Calculations on strontium nitride fluoride [R-3m] with DD-r2SCANH yield a calculated smallest direct gap of 3.489 eV. With PBEsol, we obtain for PtCuAl intermetallic [P-3m1] a lowest optical-branch frequency at the BZ center (negative for an imaginary mode) of 65.84 cm-1. With HSE06, we obtain for M'-type lutetium tantalate (same cell size and shape as InTaO₄) a calculated smallest direct gap of 6.039 eV. With MACE-MPA-0 (machine-learned potential), we obtain for MoAu3 [R-3m] a formation energy from the elements of 0.19 eV atom⁻¹. With rVV10, we obtain for ZrSn2S2Se4 [P3m1] a formation energy from the elements of -0.73 eV atom⁻¹. With HSE06, we obtain for Ta₄Ni₃ intermetallic [P6/mmm] a formation energy from the elements of -0.14 eV atom⁻¹. Calculations on the rubidium silver titanium selenide Rb₂Ag₂TiSe₄ [C222] with PBEsol yield an effective mass of electrons of 0.79 mₑ. With MACE-MPA-0 (machine-learned potential), we obtain for CaPbO2S [P4mm] a lowest optical-branch frequency at the BZ center (negative for an imaginary mode) of 83.98 cm-1. Calculations on Ru₄RhAl₅ intermetallic [P4/m] with PET-OMAD-S (machine-learned potential) yield a volume of 13.1 Å^3/atom. Calculations on Hg6SeTe5 [P3m1] with r2SCAN (remark: without LO-TO splitting) yield an ω_max(Γ) of 158 cm-1. Calculations on Nb₄GaC₂P [P-6m2] with PET-MAD-S 1.6 (machine-learned potential) yield a lowest optical-branch frequency at the BZ center (negative for an imaginary mode) of 87.83 cm-1. Calculations on Al₂SSe₂ [Cc] (+1% biaxial strain parallel to (010)) with PBEsol (remark: without LO-TO splitting) yield an ω_max(Γ) of 481 cm-1.